{"compound": "Er-doped monoclinic HfO2 (P21/c) with Er on 6.25% of cation sites and charge-compensating vacancies on 1.56% of O sites", "system": "in-plane cell vectors of the polar phase's (001) plane scaled by 0% biaxial strain, own orientation of lowest energy, one special quasi-random Hf30Er2O63 cell", "method": "HSE06 on r2SCAN+rVV10 geometries", "remark": "not checked against measurements; 4f levels left out", "calculated band gap (counting any defect levels) [eV]": 5.4}
{"compound": "BCC Ta asymmetric tilt GB (Σ3, GB planes (77-2)/(1 1 10), tilt axis [1-10])", "method": "r²SCAN", "remark": "not checked against measurements", "work of separation relative to the crystal's relaxed free surfaces [J m-2]": 4.54, "Griffith work of fracture of the perfect crystal on the boundary planes [J m-2]": 5.60}
{"compound": "bare β-Si3N4 (0001) surface", "system": "surface Si atom (bonded to 3 N, and to Cl of the adsorbate; 0.2 Å below the adsorbate-free surface's top heavy atom) beside the adsorbed product of the step HfCl3* → HfCl2* + Cl* (earlier: HfCl4 dissociates at its bond to Cl), θ = 0.67 nm⁻²", "method": "r2SCAN on r2SCAN+rVV10 geometries", "remark": "the surface is metastable, as it has a lower form; the product may have lower forms", "Q_Bader of Si (ground state) [e]": 3.03, "net Bader charge of the core-ionized silicon atom, core-hole charge included [e]": 2.88}
{"compound": "amorphous InGaZnO4 of low density (4.75 g/cm³)", "system": "O atom (bonded to 2 In and 2 Zn; 3.93 Å from the defect) at interstitial H (charge +1; as a hydroxyl; nearest metals Zn at 2.4 Å, In at 2.5 Å, Zn at 2.8 Å, Zn at 2.9 Å and Ga at 3.2 Å)", "method": "r²SCAN", "remark": "not checked against measurements; a learned potential made the glass; includes a lasting rearrangement of the glass; without the cell's charged background, about 0.2 eV higher per unit of positive charge; with the core hole its sign may differ", "initial-state oxygen 1s core-electron binding energy minus its mean value in the film without defects [eV]": 0.01, "initial-state oxygen 1s core-electron binding energy minus that of the same atom without the defect [eV]": 0.22}